Computed values

Within vdW-DF3-opt2, tetragonal Nb4N3 (+6.75% shear strain between [001] and [100]) is found to have a N(E) within ~0.2 eV of EF of 0.379 states/eV per atom.

Within PBEsol, Ru3Ta (space group Pmm2) is found to have a N(E) within ~0.2 eV of EF of 0.975 states/eV per atom and a ⟨vF⟩ of 3.739 10⁵ m/s.

Al2ZnPd5 (space group Cmmm) was studied in LDA, where its N(E) within ~0.2 eV of EF equals 0.188 states/eV per atom.

Within vdW-DF2, WVTa4 (space group C2/m) (+2.25% shear strain between [010] and [001]) is found to have a N(E) within ~0.2 eV of EF of 1.253 states/eV per atom.